First-principles data

Within r2SCAN, the bcc Mo Σ11 (332)[1-10] symmetric tilt grain boundary containing Sc (most stable site, solute coverage of 1 atom per 0.93 nm²) is found to have a closest Sc-Mo separation at the solute atom of 2.79 Å, a q_Bader of the Sc solute of 1.44 e and a Voronoi volume of the Sc solute of 18.9 Å^3.